amorphous In-Ga-Zn-O (In:Ga:Zn = 2:1:3), Zn atom (bonded to 4 O; to 5 O without the defect; 3.26 Å from the defect) at interstitial H (charge -1; as H on metal; nearest metals Zn at 1.7 Å, In at 1.8 Å, Zn at 2.7 Å, Zn at 2.8 Å and Zn at 3.0 Å) / LAK on r2SCAN geometries (remark: such values missed their lab check; a learned potential made the glass; usually not the lowest form at this charge; includes a lasting rearrangement of the glass; the sign means little, as η is near 1) / ⁶⁷Zn quadrupolar coupling constant C_Q: 27.7 MHz
amorphous In-Zn-O with In:Zn = 2:1, Zn atom (bonded to 4 O; 2.95 Å from the defect) at an O vacancy holding one H (charge -1; as H on metal; the missing O was bonded to 3 In; nearest metals In at 1.9 Å, In at 2.0 Å, In at 2.7 Å, Zn at 3.0 Å and Zn at 3.1 Å) / HSE06 on r2SCAN geometries (remark: such values missed their lab check; a learned potential made the glass; it may ionize in a larger cell; metals trap two of the electrons, and in HSE06 such forms are almost never as stable as charge +1) / ⁶⁷Zn quadrupolar coupling constant C_Q: -16.7 MHz
amorphous In-Ga-Zn-O (In:Ga:Zn = 3:1:1), Zn atom (bonded to 4 O; 3.91 Å from the defect) at interstitial H (charge -1; as H on metal; nearest metals Zn at 1.6 Å, In at 2.3 Å, In at 2.6 Å, Zn at 3.7 Å and Ga at 3.7 Å) / HSE06 on r2SCAN geometries (remark: such values missed their lab check; a learned potential made the glass; usually not the lowest form at this charge; includes a lasting rearrangement of the glass) / ⁶⁷Zn quadrupolar coupling constant C_Q: 30.9 MHz
amorphous Ga-Zn-O with Ga:Zn = 1:2, Zn atom (bonded to 4 O; 3.20 Å from the defect) at an O vacancy holding one H (charge +1; as H on metal; the missing O was bonded to 1 Ga and 3 Zn; nearest metals Ga at 1.9 Å, Zn at 2.0 Å, Zn at 2.5 Å, Zn at 2.6 Å and Zn at 3.5 Å) / HSE06 on r2SCAN geometries (remark: such values missed their lab check; a learned potential made the glass) / ⁶⁷Zn quadrupolar coupling constant C_Q: -24.1 MHz